Computed values

When the reaction Ru(Me-amd)2(CO)2* + O* → Ru(CH3NC(CH3)NCH2)(Me-amd)(CO)2* + OH* on Ru(0001) precovered with 7.5 O per nm² (1.59 nm² cell, Me-amd: N,N'-dimethylacetamidinate) is calculated with r²SCAN+rVV10//rev-vdW-DF2 (remark: the same calculation in rev-vdW-DF2 missed its lab check on clean surfaces' barriers; the clean surface was searched harder than the layer; the clean surface's cell may differ in width), the transition-state destabilization relative to the clean surface, both energies referenced to the gas (positive = less stable) is 2.29 eV. When the transition state of the gas-phase protolysis RhF6 + CH3SH → Rh(CH3S)F5 + HF (quartet path, step 2 of 2) is calculated with ωB97X-D3(BJ), the net spin population (α − β) on the first reactant moiety is 1.54.